Computed values

Calculations on one additional B atom incorporated in an amorphous TiN matrix (mean over cells) with r²SCAN (remark: not checked against measurements; the glass itself settled at a site, which makes this unsure; a most stable site has a host atom moved to another place, and a lower one may have been missed; an unconverged hop may be higher; a learned potential made the glass) yield a zero-point shift in the diffusion activation energy of -0.01 eV. Calculations on an extra Cl atom in amorphous Ru70Ta30 (mean over cells) with r²SCAN (remark: not checked against measurements; a most stable site has a host atom moved to another place, and a lower one may have been missed; an unconverged hop may be higher; a learned potential made the glass) yield a zero-point shift in the diffusion activation energy of -0.01 eV.